Simulation summary

Within r2SCAN+rVV10, a (111) slab of A15 AuTi$_{3}$ is found to have a work function φ of 3.63 eV. The (0001) surface of In6ReO12 (space group R-3) was studied in r2SCAN meta-GGA, where its work function φ equals 4.61 eV. A (11-22) slab of hexagonal Nb$_{5}$Si$_{3}$B (space group P6$_{3}$/mcm, hexagonal) was studied in r2SCAN meta-GGA, where its work function φ equals 4.20 eV. Within r2SCAN meta-GGA, a (114) slab of orthorhombic Pd$_{4}$La$_{3}$Ge$_{4}$ (space group Immm, orthorhombic) is found to have a work function φ of 3.60 eV.